Simulation summary

r²SCAN+rVV10, from the Fermi surface gives LaH in #131 a ⟨ω_p⟩ of 3.78 eV.

r²SCAN, from the Fermi surface gives LiZrPt2 in #225 a ⟨ω_p⟩ of 7.05 eV.

r²SCAN, from the Fermi surface predicts that FeAu3 in P4/mmm has a ⟨ω_p⟩ of 4.26 eV.

a sum over the Fermi surface (r²SCAN on LDA's structure, without spin-orbit coupling) predicts that Ru3Rh3Ge8 in #5 has a ⟨ω_p⟩ of 2.00 eV, a minimum plasma energy ħω_p over all directions of 1.73 eV, a largest principal value of the plasma frequency tensor of 2.32 eV, an rms group velocity of electrons at the Fermi energy of 2.38 10⁵ m/s, a resistivity scaling figure of merit ρ_0 × λ of 31.6 10⁻¹⁶ Ω m² and a ρλ along the best axis of 25.6 10⁻¹⁶ Ω m².